mBJ run on NaLiRaSnTe₄ [I4̄, No. 82] finished: orientationally averaged effective hole mass (harmonic average) = 1.104 m₀